With r2SCAN+rVV10, we obtain for Sn2PbSi in #11 an electronic density of states near the Fermi level (within about 0.2 eV) of 0.073 states/eV per atom.
With TPSS, we obtain for AgZn in #123 an electronic density of states near the Fermi level (within about 0.2 eV) of 0.244 states/eV per atom and a mean Fermi velocity ⟨v_F⟩ of 14.34 10⁵ m/s.
Calculations on Cu2AuIn2 in #156 with r²SCAN yield an electronic density of states near the Fermi level (within about 0.2 eV) of 0.244 states/eV per atom.
Calculations on L12 ScPd3 (same cell size and shape as LuPd3) with r²SCAN yield an electronic density of states near the Fermi level (within about 0.2 eV) of 0.567 states/eV per atom, a mean Fermi velocity ⟨v_F⟩ of 4.142 10⁵ m/s, a polycrystalline shear modulus in the Voigt-Reuss-Hill approximation of 53.21 GPa, a polycrystalline Young's modulus (Hill) of 139.0 GPa, a C11 of 166.9 GPa and a C12 of 95.61 GPa.